α-cristobalite SiO2(101) slab with 4.9 single Si–OH groups per square nanometer of surface, reaction Sn-O-H* + SiH(NMe2)3 → Sn-O-SiH(NMe2)2* + HNMe2 (next cycle's ligand exchange; following O-H* + SnCl4 → O-SnCl3* + HCl and then O-SnCl3* + H2O → O-SnCl2(OH)* + HCl and then O-SnCl2(OH)* + H2O → O-SnCl(OH)2* + HCl and then O-SnCl(OH)2* + H2O → O-Sn(OH)3* + HCl; the grafted Sn is bonded to one O and one OH of the surface), slab area 1.63 nm² per cell by HSE06-D3(BJ)//r2SCAN+rVV10 with a ωB97M-V cluster correction (remark: r2SCAN+rVV10 missed its lab check on barriers; a lower path may exist; the barrier may be largely the molecule's release from another site; the starting surface has a lower form) → activation barrier (from the adsorbed state) 0.49 eV, transition-state energy (relative to the separated reactants) -0.63 eV, reverse barrier (from the adsorbed products) 1.44 eV, overall barrier (largest rise from any state to a later one, desorption included) 0.73 eV
Br-Ge(100) surface (2×1, 1 Br on each dimer atom), etch step (*Ge)GeBr3 → *GeBr + GeBr2(g) (GeBr2 leaving; once the site has reacted with 2 Br2), supercell cross-section 1.28 nm² by HSE06-D3(BJ)//r2SCAN+rVV10 (remark: r2SCAN+rVV10 missed its lab check on barriers; a state is metallic, and so sensitive to the k-mesh; includes the strain of a crowded layer; other bonds change too; the group first parts from its back bond; the path was followed in a higher electronic state) → activation barrier (from an intermediate) 0.81 eV